DFT results

formula & symmetry & case & theory & remark & result \\
\hline
gas-phase ion-pair formation e⁻ + Si(NMe2)(OH) → Si(OH)⁺ + NMe2⁻ + e⁻ & - & - & ωB97M-V//ωB97X-D3(BJ) & not checked against measurements & thermodynamic energy threshold E_thr at 0 K 10.00 eV \\
hydroxylated wurtzite ZnO(0001), with 5.6 bridging OH per nm² & - & reaction O-H* + O-ZnEt* → (O)2Zn* + C2H6 (later ligand exchange; following O-H* + ZnEt2 → O-ZnEt* + C2H6; the grafted Zn is bonded to one O and one OH of the surface), 1.08 nm² cell & ωB97M-V//r²SCAN+rVV10 & not checked against measurements; may be largely strain; the polar slab has an unscreened field & reaction energy including product desorption 1.06 eV; energy of reaction to the adsorbed products (desorption not included) 0.80 eV; desorption energy E_des (gaseous product) 0.26 eV \\
zircon-type HfSiO4 & - & interstitial hydrogen atom, charge +1, C1 symmetry, atom: the defect's H, with 1 O and 1 Hf as neighbours & DFT (r2SCAN) & - & O–H–Hf bond angle 64 deg; H···A distance (A = nearest acceptor faced by O–H, here O) 1.89 Å; donor–acceptor distance d(O···O) for the closest acceptor faced by O–H 2.86 Å; O-H···O angle to the nearest acceptor that the O-H bond points toward 166 deg \\
Mo5Si3 & I4/mcm & antisite molybdenum on the silicon sublattice, site of multiplicity 8 and symmetry m.2m & PBEsol + dilute-defect thermodynamics & not checked against measurements & apparent defect formation energy at 300 °C, stoichiometric composition 1.33 eV; apparent activation energy of defect formation at 300 °C for a 0.2 at.% Mo excess 0.00 eV; apparent activation energy of defect formation at 300 °C for a 0.2 at.% Si excess 2.70 eV \\